Simulation summary

[PBE+U] trigonal CuCdVF6 in P-31c: unit-cell edge length a = 5.444 Å, c-axis length = 9.728 Å
[DFT (r2SCAN)] cubic Ga in I-43d, +1.6% uniaxial strain parallel to [111]: unit-cell edge length a = 5.987 Å, calculated density = 6.476 g cm⁻³, mean nearest-neighbour distance = 2.784 Å, shortest Ga–neighbor distance in the first coordination shell = 2.784 Å, first-shell Ga bond distance (max.) = 2.829 Å, average strain perpendicular to the loading direction = -0.607 %; vs measured: unstrained Ga (orthorhombic, Cmce): density 5.904 g/cm³ (302.8 K, solid)